DFT results

W(110) on WO3(−101) (monoclinic tungsten trioxide structure) by r²SCAN+rVV10 (remark: this method failed its lab check) => work of separation 1.34 J/m², work of adhesion (at most twice the metal's surface energy) 1.34 J/m², contact angle 131 degrees